Calculated properties

crystal & symmetry & case & method & remark & theoretical smallest direct gap [eV] & observed \\
\hline
WMoSe2Te2 & Cm & sheet, 1 layer & HSE06@PBE & - & 1.811 & - \\
orthorhombic Ga$_3$PBi$_2$ & Imm2 & (100) surface, film thickness 4.2 Å & r2SCAN+SOC & - & 1.275 & - \\
wurtzite ZnO & P63mc & - & PBE & - & 0.717 & band gap 3.2 eV (bulk) \\
orthorhombic calcium iodide & Pnnm & - & HSE06@PBE & - & 4.732 & - \\
monoclinic B$_4$N$_3$P & Cm & (010) surface, film thickness 6.8 Å & r2SCAN & - & 2.167 & - \\
orthorhombic calcium plumbate & Pbam & (010) surface, film thickness 4.9 Å & HSE06@PBE & - & 3.214 & - \\
hexagonal silicon carbide & P6$_3$/mmc & (10-10) surface, film thickness 5.0 Å & PBEsol & doubtful: the gap is so narrow that the bands may be crossed or inverted & 0.466 & bulk SiC (cubic, F-43m): smallest direct gap 6.0 eV (300 K) \\
NaCl-type barium sulfide & - & - & HSE06 & - & 3.252 & smallest direct gap 3.94 eV (NaCl type, single crystal, 2 K, direct gap at X point) \\